1. TiMo₂C₂ in R3̄m, No. 166: DFT (LDA) repulsion by spin fluctuations μₛ 0.12
2. ScTiNi₂ in P4/mmm, No. 123: DFT (LDA) repulsion by spin fluctuations μₛ 0.22